Calculated properties

Rh(111) (clean surface), As atom (bonded to 3 Rh of the surface) of reacted AsH3 (split into As (on Rh) and 3 × H (on Rh)), adsorbed at a surface density of 1.01 × 10¹⁴ per cm²
functional: r2SCAN ΔSCF on r2SCAN+rVV10 geometries
remark: its lab check passed, but had no case like this; its calibration, in a metal, may not carry over; other products may be lower
core-level As 3d5/2 binding energy (from the Fermi level, calibrated to one measured line): 40.46 eV

acidic Sn–O hydrolysis (cluster: Sn(OH)3-OSn(OH)3, model for: SnO2, etchant: aq. H3O⁺), no further explicit waters, etchant at 1 mol/L, hydrolysis
functional: ωB97M-V/SMD//B3LYP-D4
remark: this method missed its lab check; the change with temperature is unreliable; the metal has fewer neighbors than in many solids, so may react far more easily than its film; the metal may hold too few waters; with so few waters the separated reactants lie too high, so the etchant seems too reactive; ωB97M-V's barriers on metals are below measured ones; forms with a further bridge, which can be much lower, were left out
Gibbs energy barrier at 80 °C (largest rise from the reactants or any minimum reached first): 51.5 kJ/mol
log10 of the Eyring rate per bond in s⁻¹ (80 °C, 1 mol/L of etchant): 5.2
Gibbs energy barrier at 160 °C (largest rise from the reactants or any minimum reached first): 52.9 kJ/mol
log10 of the Eyring rate per bond in s⁻¹ (160 °C, 1 mol/L of etchant): 6.6

a-InGaZnO4 obtained at a quenching rate of 270 K ps⁻¹, O atom (bonded to 1 In and 2 Ga; 3.03 Å from the defect) at interstitial H (charge +1; as a hydroxyl; nearest metals Zn at 2.4 Å, Zn at 2.6 Å, In at 2.7 Å, Ga at 3.0 Å and In at 3.0 Å)
functional: r2SCAN
remark: such values missed their lab check; a learned potential made the glass; includes a lasting rearrangement of the glass
quadrupole coupling C_Q of ¹⁷O: 5.22 MHz
field-gradient asymmetry η: 0.59

bare W(110) slab, tetrakis(dimethylamido)zirconium adsorbed on a full inhibitor layer of butanethiol (bound by BuSH → C4H9* + S* + ½ H2; 2.7 per nm²), less one molecule per cell,, 1.48 nm² supercell, gas pressure 10 Pa
functional: transition-state theory on rev-vdW-DF2//r2SCAN+rVV10
remark: not checked against measurements; its electronic state is in doubt; with estimated vibrations
log10 of the equilibrium fractional coverage by the intact molecule, ignoring reactions (250 °C): -6.8

4H-SiC:Sb (P63mc, [Sb] = 1.0×10²¹ cm⁻³, 2.08% of C sites), neutral impurity under periodic boundary conditions, hexagonal-layer site surrounded by 4 Si, site-symmetry group 3m, cell held at the undoped r2SCAN lattice, without spin-orbit coupling
functional: HSE06 on r2SCAN geometries
remark: not checked against measurements; another form is close in energy, and other methods may prefer it
Fermi level above the conduction band edge (undoped host with as many electrons in jellium): 0.334 eV

amorphous In-Zn oxide (In:Zn = 1:5), In atom (bonded to 5 O; 3.39 Å from the defect) at an O vacancy holding one H (charge +1; as H on metal; the missing O was bonded to 3 In; nearest metals In at 2.1 Å, In at 2.2 Å, In at 2.9 Å, In at 3.5 Å and Zn at 3.6 Å)
functional: LAK on r2SCAN geometries
remark: such values missed their lab check, which had only other elements; a learned potential made the glass
quadrupole coupling C_Q of ¹¹⁵In: 244 MHz

amorphous Al2O3 with 7.2 OH per nm², reaction MoOF4 → MoOF3* + F* at a full inhibitor layer of (dimethylamino)trimethylsilane (bound by SiMe3(NMe2) + H* → SiC3H9* + C2H7N; 2.7 per nm²), 1.11 nm² cell
functional: optB88-vdW//r2SCAN+rVV10
remark: not checked against measurements; one patch of a glass that a learned potential made; the slab has a lower form
reaction energy (from the separated reactants to the adsorbed products): -0.24 eV

interstitial H in non-crystalline In-Ga oxide of metal ratio In:Ga = 2:1, 180-atom supercell, sample 2
functional: HSE06 + transition-state theory with r2SCAN prefactors
remark: a learned potential made the glass; the activation energy is too high, to judge by measurements
log10 of the defect's diffusivity in cm²/s (charge +1, at 100 °C): -16.8
log10 of the defect's diffusivity in cm²/s (charge +1, at 200 °C): -13.6
log10 of the defect's diffusivity in cm²/s (charge +1, at 300 °C): -11.5
log10 of the defect's diffusivity in cm²/s (charge +1, at 400 °C): -10.1

wurtzite AlN with Zn on 16.7% of the cation sites and Zr on 16.7% of the cation sites, (0001) film at -2% biaxial strain, one quasi-random Al32Zn8Zr8N48 cell
functional: r2SCAN
remark: not checked against measurements
lattice constant a: 3.161 Å
lattice constant c: 5.159 Å

the reaction Ru(C2H5)Cp(CO)2* + H* → RuCp(CO)2* + C2H6* on Ru(0001)
functional: r2SCAN+rVV10//rev-vdW-DF2
remark: the same calculation in rev-vdW-DF2 missed its lab check
activation barrier from the separately adsorbed reactants: 1.27 eV

hydroxylated ZrO2(-111) in the monoclinic phase, with 4.5 bridging OH/nm², reaction butanal → butanal* (bound by its C and its O), 1.33 nm² supercell, gas pressure 10 Pa
functional: transition-state theory on r2SCAN+rVV10
remark: this method missed its lab check on sticking probabilities; includes a rearrangement of the surface; the product can fall back, so it assumes a further step that takes 1 s; with estimated vibrations
log10 of the net rate per site in s⁻¹, ignoring competing reactions (150 °C): -2.2
log10 of the net rate per site in s⁻¹, ignoring competing reactions (250 °C): -4.4
log10 of the net rate per site in s⁻¹, ignoring competing reactions (350 °C): -6.0
log10 of the net rate per site in s⁻¹, ignoring competing reactions (450 °C): -7.2

reaction In(O2CH)3(g) + e⁻ → In(O2CH)2(g) + O2CH⁻(g)
functional: B2GP-PLYP-D3(BJ)//ωB97X-D3(BJ)
remark: not checked against measurements
thermochemical threshold energy at 0 K: 0.69 eV

atomic fluorine overlayer on the silicon-terminated (210) face of TiSi (unit cell with b < c < a), surface cell area 0.97 nm²
functional: optB88-vdW//rev-vdW-DF2
remark: not checked against measurements; the surface itself rearranges; lies above a mixture of thinner and denser layers in rev-vdW-DF2
mean formation energy per adsorbate (14.4 per nm², against F2(g)): -3.79 eV

Si(111), with one H on each top Si atom, etch step (*Si)3Si• + BCl3(g) → (*Si)3SiCl + BCl2(g) (the dangling bond taking Cl from BCl3), 1.15 nm² cell
functional: rev-vdW-DF2//r2SCAN+rVV10
remark: r2SCAN+rVV10 missed its lab check on barriers; semilocal DFT tends to lower or remove radicals' barriers
transition-state energy (relative to the separated reactants): 0.59 eV
reverse barrier (from the adsorbed products): 0.03 eV

(110) surface of germanium with every outermost atom terminated by a single hydrogen atom, etch step (*Ge)(*GeH)2GeH + HCl(g) → (*Ge)(*GeH)2GeCl + H2(g) (HCl replacing H), 1.36 nm² surface cell
functional: transition-state theory on RPBE//r2SCAN+rVV10
remark: r2SCAN+rVV10 missed its lab check on barriers
log10 of the rate of crossing the barrier in s⁻¹ (from the gas at 1 Torr, per free site, 25 °C): -21.4
log10 of the rate of crossing the barrier in s⁻¹ (from the gas at 1 Torr, per free site, 250 °C): -10.8
log10 of the rate of crossing the barrier in s⁻¹ (from the gas at 1 Torr, per free site, 600 °C): -5.0

monoclinic hafnium oxide (P21/c, monoclinic), defect pair of interstitial hydrogen and carbon substituting for oxygen (H(i)–C(O)), 4-fold Hf-coordinated O site, mean distance 2.20 Å, total magnetic moment 1 μB for q = 0 and 0 μB for q = -1, metastable configuration for q = 0
functional: r2SCAN
remark: one charge is never the lowest (negative U); such energies were too low in their lab check
vertical emission energy if radiative (electron capture at charge 0): 1.66 eV
vertical photoionization energy (electron release from charge -1): 3.63 eV

one manganese atom on an unsupported 1H-WS2 monolayer with a pair of sulfur vacancies stacked directly above one another in the two faces
functional: HSE06+rVV10 on r2SCAN+rVV10 geometries
remark: not checked against measurements; assumes that the spin changes freely
barrier to pass through the sheet from where it lands: 4.85 eV

LaI2(OH) → LaI2 + OH (gas phase)
functional: B2GP-PLYP-D3(BJ)//ωB97X-D3(BJ)
remark: not checked against measurements
bond dissociation energy at 0 K: 5.34 eV

gas-phase ligand exchange between TiF4 and SiH(CH3)3 to form TiHF3 and SiF(CH3)3
functional: r2SCAN-D4//ωB97X-D3(BJ)
remark: not checked against measurements
reaction enthalpy at 298 K: 54.4 kJ/mol

reaction of HF with Sn(OH)3–OSn(OH)3 (model compound for SnO2) that cleaves the Sn–O linkage in aqueous solution, 2 additional explicit waters, etchant concentration 1 mol/L, via initial coordination of the entering group to the metal
functional: ωB97M-V/C-PCM//B3LYP-D4
remark: this method missed its lab check; includes the metal's uptake of water; the metal may hold too few waters; forms with a further bridge, which can be much lower, were left out
Gibbs energy of the reactant complex relative to the separated reactants (25 °C): -36.2 kJ/mol
Gibbs energy of the first transition state relative to the separated reactants (Sn-F forms and H transfer, 25 °C): -38.9 kJ/mol
Gibbs energy of the intermediate relative to the separated reactants (with the bond whole and a new group other than water on the metal, 25 °C): -104.4 kJ/mol
Gibbs energy of the second transition state relative to the separated reactants (Sn-O breaks, 25 °C): -59.5 kJ/mol
Gibbs energy of the product complex relative to the separated reactants (25 °C): -56.9 kJ/mol

hexagonal close-packed titanium, single-crystalline, (10-10) top surface, I ∥ [-12-10], specularity parameter p = 0 at all surfaces
functional: PBEsol + a Boltzmann size-effect model
remark: the lattice has imaginary phonons at 295 K in one or more functionals
thin-film resistivity at 295 K (5 nm thick): 58.8 μΩ cm
thin-film resistivity at 295 K (10 nm thick): 53.7 μΩ cm
thin-film resistivity at 295 K (20 nm thick): 51.2 μΩ cm

gas-phase dissociative electron attachment e⁻ + nPrCOOH → CH3CH2CH2CO2 + H⁻, parent molecule: butyric acid
functional: r2SCAN-D4//ωB97X-D3(BJ)
remark: not checked against measurements
thermochemical threshold energy at 0 K: 3.58 eV

adsorbed SiClF on the Si-terminated (111) surface of C54-phase TiSi2 at a preadsorbed Si coverage of 17.6 atoms nm⁻², surface cell area 1.36 nm²
functional: RPBE//rev-vdW-DF2
remark: the same calculation in rev-vdW-DF2 missed its lab check on clean surfaces; the surface itself rearranges; the layer rearranges into a lower form than its reference; the layer has a lower arrangement that the search missed; the search may have missed a lower arrangement of the layer
formation energy (against HF(g), SiH4(g), HCl(g) and H2(g)): -2.70 eV
change in adsorption energy from the clean surface (positive if weaker): -0.99 eV

MgO:Be (rock salt, 4 Be_Mg in 16 f.u.), (001)-oriented film, 0% biaxial epitaxial strain, one SQS supercell, P1 symmetry, a_pc ≤ b_pc
functional: PBEsol on r2SCAN+rVV10 geometries
remark: not checked against measurements
mean Born effective charge of Be along a: 1.85 e
mean Born effective charge of Be along b: 1.87 e
mean Born effective charge of Be along c: 1.82 e
mean Born effective charge of Mg along a: 1.97 e
mean Born effective charge of Mg along b: 1.98 e
mean Born effective charge of Mg along c: 1.98 e

substitutional As at the Ir site 3.5 Å below the Si-terminated IrSi(011) surface, b < a < c setting
functional: r2SCAN+rVV10 on rescaled rev-vdW-DF2 geometries
remark: the same calculation in rev-vdW-DF2 missed its lab check on pure metals; a whole plane shifted sideways, so it may depend on the slab's size
substitution energy (As taken from gaseous AsH3 minus 3/2 H2, Ir returned to solid Ir): 1.86 eV

cubic indium oxide, defect pair of silicon substituting for indium and silicon substituting for indium (SiIn–SiIn), charge +2, on the In site with 6 O at 2.13 to 2.23 Å, atom: Si with 4 O at 1.65 to 1.69 Å, part of the defect
functional: PBEsol ΔSCF on r2SCAN geometries
remark: such values missed their lab check; the frozen core may make Si's shifts 10 to 20% too large
core-level Si 2p binding-energy shift (relative to Si on In's site at charge +1): -0.31 eV

hexagonal lanthanum oxide (P-3m1, trigonal), silver substituting for lanthanum (AgLa)
functional: HSE06
remark: less sure for a partly filled d or f shell; r2SCAN misplaces the host's 4f levels; the host's gap may be too narrow
transition level above valence band (+2/0): 1.30 eV
transition level below conduction band (+2/0): 3.97 eV
transition level above valence band (0/-2): 1.60 eV
transition level below conduction band (0/-2): 3.67 eV
transition level above valence band (-2/-4): 4.96 eV
transition level below conduction band (-2/-4): 0.32 eV

adsorbed Ti(HF)NF3 on N/Ti-terminated TiN(100)
functional: rev-vdW-DF2
remark: some starts fell apart, so it may be short-lived
shortest bond from adsorbate Ti to surface N: 2.02 Å
shortest bond from adsorbate Ti to surface Ti: 2.77 Å
shortest bond from adsorbate F to surface Ti: 2.06 Å
shortest bond from adsorbate N to surface Ti: 1.86 Å
longest Ti-F bond length within the adsorbate: 2.41 Å
F-H bond length within the adsorbate: 1.01 Å

non-crystalline SiO2 with 4.1 surface OH groups per square nanometer, reaction C4H7O2* + H* → C3H8 + CO2* at a full inhibitor layer of butanoic acid (bound by nPrCOOH + OH* → C4H7O2* + H2O; 3.4 per nm²), 1.45 nm² supercell
functional: transition-state theory on rev-vdW-DF2//r2SCAN+rVV10
remark: r2SCAN+rVV10 missed its lab check on layers' densities and losses; a higher saddle may lie on the way; one patch of a glass that a learned potential made; the loss may only thin the layer; the slab has a lower form; with estimated vibrations
log10 of the net rate per site in s⁻¹, ignoring competing reactions (150 °C): -27.2
log10 of the net rate per site in s⁻¹, ignoring competing reactions (250 °C): -19.4
log10 of the net rate per site in s⁻¹, ignoring competing reactions (350 °C): -14.1
log10 of the net rate per site in s⁻¹, ignoring competing reactions (450 °C): -10.3

pair of neutral Cd and Sb atoms in vacuum, lowest-energy electronic solution found, classical scattering integral over the repulsive part of the pair potential, energy as E_CM
functional: scalar-relativistic LDA
remark: not checked against measurements
momentum-transfer cross section (at 100 eV): 5.39 Å²
momentum-transfer cross section (at 300 eV): 3.55 Å²
momentum-transfer cross section (at 1000 eV): 2.01 Å²
momentum-transfer cross section (at 3000 eV): 1.09 Å²

Mo(110) with adsorbed AlH3Cl
functional: optB88-vdW//rev-vdW-DF2
remark: the same calculation in rev-vdW-DF2 missed its lab check; a bond is so stretched that an adsorbate may be little more than its pieces; some starts fell apart, so it may be short-lived
formation energy (against Al(s), HCl(g) and H2(g)): -3.54 eV

gas-phase reaction GaF3(AsH3) → GaF3 + AsH3
functional: PBE0-D3(BJ)
remark: this method missed its lab check
bond dissociation enthalpy at 298 K: 72.4 kJ/mol
reaction entropy at 298 K and 1 bar: 131 J/(mol K)